Calculated properties

According to r²SCAN+rVV10, a (001) slab in vacuum with 5 cation layers cleaved from bulk α-PbO2-type TiO2 (space group Pbcn) (bare slab, Miller indices for a 4.5 × 5.5 × 4.9 Å cell) (remark: not checked against measurements; these methods wrongly put other TiO2 phases below rutile) has an energy relative to the bulk rutile (P42/mnm) phase of 464.2 meV per cation and an energy of the crystal that it was cut from relative to the bulk rutile (P42/mnm) phase of -26.6 meV per cation.